When Se4TaTe2Zr2 (space group C2/m) is calculated with DFT (PBEsol), the average distance from Zr to its 6 nearest neighbors is 2.735 Å.